{"formula": "AlI3/Mo(111)", "xc": "rev-vdW-DF2", "minimum adsorbate–surface Al–Mo distance [angstrom]": 2.66, "minimum adsorbate–surface I–Mo distance [angstrom]": 2.73, "longest Al–I bond in the adsorbed species [angstrom]": 2.91}